We ran DFT-r2SCAN on HgSc4As4Se (R3m) (+1.5% uniaxial strain along [11-20]) and found that its E_strained − E_unstrained is 0.547 meV/atom and its longitudinal stress in uniaxial tension (+) or compression (−) is 0.399 GPa. When Pt2SSe (P-4m2) (-2% uniaxial strain along [110]) is calculated with PET-OMAD-S (machine-learned potential), the E_strained − E_unstrained is 0.527 meV/atom and the longitudinal stress in uniaxial tension (+) or compression (−) is -0.442 GPa.